Simulation summary

With LDA, we obtain for HfSnPtS2Se4 (#8) (remark: doubtful: it includes the strain energy of another functional's geometry) a mixing energy relative to Sn2PtS2Se4 and Hf2PtS2Se4 in the Cm structure of 9.961 meV/atom.